DFT results

Within r2SCAN meta-GGA, a (100)-oriented TaYN2 surface (Pnma, #62) (terminated by YTa over N) is found to have a surface energy per unit area of 2.65 J/m^2. Within r²SCAN+rVV10, the (100) surface of C4H10N2O10Zn (C2/c) (ending in O over 2 H) is found to have a surface energy per unit area of 0.18 J/m^2. Within r2SCAN meta-GGA, a (211)-oriented NiScB4 surface (Pbam, #55) (terminated by NiScB4 over NiScB4) is found to have a surface energy per unit area of 2.00 J/m^2. The (010) surface of Ba3Al2S6 (C2/c) (ending in Ba over 2 S) was studied in r²SCAN+rVV10, where its surface energy per unit area equals 0.61 J/m^2. The (010) surface of Ni3Sb (Pmmn) (ending in half a plane of NiSb over 2 Ni) was studied in r2SCAN meta-GGA, where its surface energy per unit area equals 1.56 J/m^2. Within r2SCAN meta-GGA, the (001) surface of Rh2S3 (Pbcn) (ending in half a plane of S over S and Rh) is found to have a surface energy per unit area of 1.28 J/m^2. a (010)-oriented Y3Si4 surface (Cmcm, #63) (terminated by half a plane of Si over Y) was studied in r2SCAN meta-GGA, where its surface energy per unit area equals 0.98 J/m^2. Within r²SCAN+rVV10, a (211)-oriented B2 cesium chloride surface (terminated by half a plane of CsCl over CsCl) is found to have a surface energy per unit area of 0.29 J/m^2. The (100) facet of ruarsite (RuAsS) (P21/c, #14) (terminated by S over Ru) was studied in r2SCAN meta-GGA, where its surface energy per unit area equals 1.28 J/m^2. Within r²SCAN+rVV10, the (001) surface of Ba3BAsS7 (Pnma) (ending in half a plane of S over As) is found to have a surface energy per unit area of 0.48 J/m^2. Within r²SCAN+U, the (001) surface of Ca2MnTa2O8 (C2/c) (ending in half a plane of O over half a plane of O, half a plane of O and O) is found to have a surface energy per unit area of 0.85 J/m^2. a (10-11)-oriented Ga2CaAs2 surface (R-3m, #166) (terminated by Ga over As) was studied in r2SCAN meta-GGA, where its surface energy per unit area equals 0.81 J/m^2. The (111) surface of ScRu2Al (P4/mmm) (ending in ScRu2Al over ScRu2Al) was studied in r2SCAN meta-GGA, where its surface energy per unit area equals 2.12 J/m^2. Within r2SCAN meta-GGA, the (110) surface of Ti4N (Cmmm) (ending in Ti over Ti and N) is found to have a surface energy per unit area of 2.19 J/m^2. a (121)-oriented NiCo4 surface (I4/m, #87) (terminated by NiCo4 over NiCo4) was studied in r2SCAN meta-GGA, where its surface energy per unit area equals 2.27 J/m^2. a (001)-oriented Pd2Zr surface (I4/mmm, #139) (terminated by Pd over Zr) was studied in r2SCAN meta-GGA, where its surface energy per unit area equals 1.71 J/m^2.